ScPt2In (space group Fm-3m) by DFT (r2SCAN) → computed VBM–CBM gap 0.00 eV
orthorhombic Pt2Ni2Rh3 (space group Cmcm) by DFT (r2SCAN) → magnetic moment per atom 0.66 μB/atom
Na4NpO5 (space group I4/m) by DFT (PBEsol) → max. atomic spin moment ms 0.921 μ_B
monoclinic Ga2Se3 (space group C2/m), Ge-for-Ga substitution (4-fold site), sublattice concentration 1/12 by HSE06+D3(BJ) (remark: doubtful: a missing or small moment may come from starting with too little spin, or none) → computed max. energy gap near EF 1.079 eV, computed E_LUMO − E_HOMO 0.000 eV [measured: undoped Ga2Se3 (phase not stated): band gap = 1.98 eV]
MgSc2Pd4Sn (space group R-3m), (11-20) surface, 11.4 Å film by WC → work function Φ 3.68 eV
tetragonal SnAlS2 (space group I4/mcm), (100) slab, 15.6 Å thick film by PET-OMat-S (machine-learned potential) → surface energy 0.07 J m-2
2H-MoSSe (space group P63mc), sheet, 2 layers by rev-vdW-DF2 (remark: doubtful) → average electron effective mass 0.54 m_e
RuAl3 (space group P42/mnm) by DFT (r2SCAN) → cell volume per atom 17.2 A^3/atom
Au2Ca4Sr, (001) slab, ~8 Å thick, indexed on the ordered crystal's axes by AM05 → computed VBM–CBM gap 0.00 eV
rhombohedral ordered Co4Zn0.5Cd0.5Si3 (space group R3) by PET-OMat-S (machine-learned potential) → cell volume per atom 11.7 A^3/atom
tetragonal Pt6MnY (space group P4/mmm), Pd-for-Pt substitution (next to 8 Pt and 4 Y), sublattice concentration 1/24 by DFT (r2SCAN) → lattice constant a 4.005 Å, c 8.032 Å, average distance from the impurity site to the 12 nearest atoms 2.886 Å, relative variation of the volume per atom -0.046 %
TiAl3Co2Cu4 (space group Amm2) by DFT (r2SCAN) → magnetic moment per atom 0.13 μB/atom
cubic Pt3Yb (space group Pm-3m) by SOGGA → DOS near EF (about ±0.2 eV) 0.943 states/eV per atom, average band velocity magnitude at EF 4.153 10⁵ m/s
tetragonal PtLaGe3 (space group I4mm), (100) slab, 6.7 Å thick film by HISS → work function Φ 4.11 eV
cubic InTe (space group Fm-3m), Si-for-In substitution, sublattice concentration 1/16 by DFT-LDA → DOS near EF (about ±0.4 eV) 0.442 states/eV per atom
tetragonal Nb3Ti4 (space group I4/mmm), (110) slab, 6.9 Å thick film by DFT (PBEsol) → work function Φ 4.64 eV